DFT results

According to MACE-MPA-0 (machine-learned potential), B4Ge (space group R-3m) has a c44 of 42.43 GPa, a polycrystalline Poisson's ratio ν (Hill average) of 0.321, a v_L (polycrystal) of 7.981 km s⁻¹, a speed of sound (shear waves, polycrystal) of 4.098 km s⁻¹ and a Θ_D (elastic) of 643.6 K.

According to PET-OMat-S (machine-learned potential), CuPdSn (space group I4/mmm, tetragonal) has a c44 of 40.41 GPa, a polycrystalline Poisson's ratio ν (Hill average) of 0.349, a v_L (polycrystal) of 4.007 km s⁻¹, a speed of sound (shear waves, polycrystal) of 1.928 km s⁻¹ and a Θ_D (elastic) of 250.2 K.

At the PET-OMat-S (machine-learned potential) level, ordered MgS0.6Se0.4 (space group R3m, rhombohedral) shows a c44 of 14.75 GPa, a polycrystalline Poisson's ratio ν (Hill average) of 0.345, a v_L (polycrystal) of 5.358 km s⁻¹, a speed of sound (shear waves, polycrystal) of 2.608 km s⁻¹ and a Θ_D (elastic) of 300.0 K.

At the SevenNet-0 (machine-learned potential) level, Ag2ScAlO4 (space group P-3m1) shows a c44 of 14.28 GPa and a polycrystalline Poisson's ratio ν (Hill average) of 0.361.

At the GGA-PBEsol level, RbGaTe2 (space group P63/mmc, hexagonal) shows a c44 of 12.41 GPa, a polycrystalline Poisson's ratio ν (Hill average) of 0.348, a v_L (polycrystal) of 2.926 km s⁻¹, a speed of sound (shear waves, polycrystal) of 1.412 km s⁻¹ and a Θ_D (elastic) of 149.5 K.

According to PET-OMat-S (machine-learned potential), TiNb3CN3 (space group P4/mmm, tetragonal) has a c44 of 88.53 GPa, a polycrystalline Poisson's ratio ν (Hill average) of 0.299, a v_L (polycrystal) of 7.887 km s⁻¹, a speed of sound (shear waves, polycrystal) of 4.224 km s⁻¹ and a Θ_D (elastic) of 634.8 K.

According to r2SCAN+rVV10, GeH (space group P-3m1, trigonal) (at the lattice parameters of SiH) has a c44 of 10.77 GPa.

At the DFT-LDA level, In6PAs5 (space group P3m1, trigonal) shows a c44 of 24.67 GPa, a polycrystalline Poisson's ratio ν (Hill average) of 0.301, an empirically predicted hardness H_V of 4.237 GPa, a v_L (polycrystal) of 4.207 km s⁻¹, a speed of sound (shear waves, polycrystal) of 2.244 km s⁻¹ and a Θ_D (elastic) of 248.2 K.

According to GFN1-xTB (tight binding), wurtzite GaAs (space group P63mc, hexagonal) has a c44 of 21.85 GPa, a polycrystalline Poisson's ratio ν (Hill average) of 0.277, an empirically predicted hardness H_V of 4.289 GPa, a v_L (polycrystal) of 4.295 km s⁻¹, a speed of sound (shear waves, polycrystal) of 2.387 km s⁻¹ and a Θ_D (elastic) of 274.0 K. As measured, GaAs (F-43m) has a Poisson's ratio of 0.25, a Knoop hardness of 750 kgf/mm², or 7.35 GPa (300 K), a longitudinal speed of sound of 5.24 km/s, a transverse speed of sound of 3.35 km/s (300 K) and a Debye temperature of 362 K (273.2 K, calorimetric).

According to PET-OMat-S (machine-learned potential), TiNbRu2 (space group P4/mmm, tetragonal) has a c44 of 83.64 GPa.

At the MACE-MPA-0 (machine-learned potential) level, HgZn2O3 (space group P3m1, trigonal) shows a c44 of 16.72 GPa, a polycrystalline Poisson's ratio ν (Hill average) of 0.387, a v_L (polycrystal) of 4.329 km s⁻¹, a speed of sound (shear waves, polycrystal) of 1.862 km s⁻¹ and a Θ_D (elastic) of 258.8 K.

At the PET-OMat-S (machine-learned potential) level, Li4InH4 (space group I4/m, tetragonal) shows a c44 of 36.87 GPa, a polycrystalline Poisson's ratio ν (Hill average) of 0.234, a v_L (polycrystal) of 5.180 km s⁻¹, a speed of sound (shear waves, polycrystal) of 3.054 km s⁻¹ and a Θ_D (elastic) of 458.1 K.

According to PET-OMat-S (machine-learned potential), Ta2MnFe (space group P4/mmm, tetragonal) has a c44 of 76.68 GPa, a polycrystalline Poisson's ratio ν (Hill average) of 0.324, a v_L (polycrystal) of 4.902 km s⁻¹, a speed of sound (shear waves, polycrystal) of 2.501 km s⁻¹ and a Θ_D (elastic) of 343.4 K.

At the PET-OMat-S (machine-learned potential) level, AuCuIn4 (space group I422) shows a c44 of 1.18 GPa and a polycrystalline Poisson's ratio ν (Hill average) of 0.465.

At the PET-MAD-S 1.6 (machine-learned potential) level, PbCdTe2 (space group R-3m) shows a c44 of 21.15 GPa, a polycrystalline Poisson's ratio ν (Hill average) of 0.320, a v_L (polycrystal) of 2.974 km s⁻¹, a speed of sound (shear waves, polycrystal) of 1.530 km s⁻¹ and a Θ_D (elastic) of 161.6 K.

According to PET-MAD-S 1.6 (machine-learned potential), La2Au2GeSn (space group P3m1, trigonal) has a c44 of 35.34 GPa, a polycrystalline Poisson's ratio ν (Hill average) of 0.301, a v_L (polycrystal) of 3.388 km s⁻¹, a speed of sound (shear waves, polycrystal) of 1.807 km s⁻¹ and a Θ_D (elastic) of 204.5 K.

At the GGA-PBE level, VZn3 (space group Pm-3m, cubic) shows a c44 of 88.53 GPa, a polycrystalline Poisson's ratio ν (Hill average) of 0.264, a v_L (polycrystal) of 5.333 km s⁻¹, a speed of sound (shear waves, polycrystal) of 3.022 km s⁻¹ and a Θ_D (elastic) of 416.0 K.

At the PBE+D3(BJ) level, PtS2 (space group P-3m1, trigonal) shows a c44 of 49.13 GPa.

At the PET-OMat-S (machine-learned potential) level, PbSiS4 (space group I-4, tetragonal) (remark: doubtful: it relaxed to a cell whose proportions differ from the given one's by over 8%) shows a c44 of 11.53 GPa.

At the GGA-PBEsol level, Nb (space group Im-3m) shows a c44 of 18.27 GPa, a polycrystalline Poisson's ratio ν (Hill average) of 0.422, a v_L (polycrystal) of 5.044 km s⁻¹, a speed of sound (shear waves, polycrystal) of 1.855 km s⁻¹ and a Θ_D (elastic) of 241.8 K. Experimentally, it has a C44 of 28.7 GPa (bcc, single crystal, adiabatic), a Poisson's ratio of 0.4 (bcc, polycrystal, from sound speeds, textured <110> along BD), a longitudinal speed of sound of 5068 m/s (293 K), a transverse speed of sound of 2.1 km/s (polycrystal, 293 K) and a Debye temperature of 276 K (calorimetric, limit T to 0 K).

According to SevenNet-0 (machine-learned potential), MgCdNF (space group P3m1, trigonal) has a c44 of 17.39 GPa, a polycrystalline Poisson's ratio ν (Hill average) of 0.366, a v_L (polycrystal) of 4.568 km s⁻¹, a speed of sound (shear waves, polycrystal) of 2.101 km s⁻¹ and a Θ_D (elastic) of 280.7 K.

At the PET-OMat-S (machine-learned potential) level, VSi5C6 (space group P3m1, trigonal) shows a c44 of 90.36 GPa, a polycrystalline Poisson's ratio ν (Hill average) of 0.234, a v_L (polycrystal) of 10.59 km s⁻¹, a speed of sound (shear waves, polycrystal) of 6.242 km s⁻¹ and a Θ_D (elastic) of 935.0 K.

At the r2SCAN+rVV10 level, Cd2AsBr (space group P3m1, trigonal) (remark: doubtful: the cell is unstable against strain in DFT) shows a c44 of 4.94 GPa, a polycrystalline Poisson's ratio ν (Hill average) of 0.423, a v_L (polycrystal) of 2.774 km s⁻¹, a speed of sound (shear waves, polycrystal) of 1.015 km s⁻¹ and a Θ_D (elastic) of 109.7 K.

At the PET-MAD-S 1.6 (machine-learned potential) level, MoB2 (space group P6/mmm, hexagonal) (at the lattice parameters of VB2) shows a c44 of 259.3 GPa, a polycrystalline Poisson's ratio ν (Hill average) of 0.307, a v_L (polycrystal) of 9.284 km s⁻¹, a speed of sound (shear waves, polycrystal) of 4.901 km s⁻¹ and a Θ_D (elastic) of 825.4 K. Experimentally, unstrained MoB2 (phase not stated) has a Debye temperature of 534 K (calorimetric, low temperature, acoustic modes only convention, low-temperature heat capacity).